{"compound": "WRuB", "space_group": "Pnma", "method": "r2SCAN", "Ru–B nearest-neighbor distance [Å]": 2.12, "W–B nearest-neighbor distance [Å]": 2.36}